Simulation summary

| Crystal | Space group | Case | Theory | Remark | Result | expt. |
|---|---|---|---|---|---|---|
| (100)-oriented Sc6Tl2O surface | Fm-3m, no. 225 | - | r2SCAN | - | surface energy 1.23 J/m2 | - |
| Al2O3(100) [C2/m]/BaZnO2(01-12) [P3121] interface | - | - | r²SCAN+rVV10 | - | work of separation 1.37 J/m²; shortest distance across 1.76 Å; interface dipole 0.449 eV | - |
| Al2WO6 | P42/mnm, no. 136 | - | r2SCAN | - | volume 9.6 Å³/atom | - |
| BiOCl(001) [P4/nmm]/As2Te3(001) [C2/m] interface, fit 2 | - | - | r²SCAN+rVV10 | - | work of separation 0.251 J/m²; shortest distance across 3.34 Å; interface dipole 0.0797 eV | - |
| Ca4Au3Pb | P4/mmm | partner: GaN(10-10) | r²SCAN+rVV10 with HSE06's edges | - | Schottky barrier for electrons against GaN(10−10) by r2SCAN+rVV10 with HSE06's edges 1.39 eV; Schottky barrier for holes against GaN(10−10) by r2SCAN+rVV10 with HSE06's edges 1.86 eV | - |
| corundum-type In2O3 | - | - | r2SCAN | - | calculated least direct gap 1.84 eV | In2O3 (cubic, Ia-3): band gap = 2.8 eV (direct) |
| LaInO3(001) [Pnma] with a LaLuO3(001) [Pnma] overlayer, fit 2 | - | - | r²SCAN+rVV10 with HSE06 band edges | - | valence offset (film less substrate) -0.188 eV; conduction offset (film less substrate) 2.02 eV | - |
| Ca2ZnN2(001) [I4/mmm]/ScNbO4(010) [P2/c] interface | - | - | r²SCAN+rVV10 | - | work of separation 1.52 J/m²; shortest distance across 2.19 Å; interface dipole -2.06 eV | - |
| Au(111) [Fm-3m]/MgGeN2(100) [Pna21] interface | - | - | r²SCAN+rVV10 | this method failed a lab check: work of separation | work of separation 1.57 J/m² | - |
| TaRe | Pm-3m, no. 221 | - | r2SCAN | - | volume 16.2 Å³/atom | - |
| Pm-3n V3Sn(100) on P21/m Zn3Mo2O9(10-2) | - | - | r²SCAN+rVV10 | - | shortest distance across 1.86 Å; interface dipole -0.964 eV | - |
| P63mc AlN(11-20) on Cmc21 Si2N2O(110) | - | - | r²SCAN+rVV10 with HSE06 band edges | - | valence offset (film less substrate) 0.710 eV; conduction offset (film less substrate) -0.296 eV | - |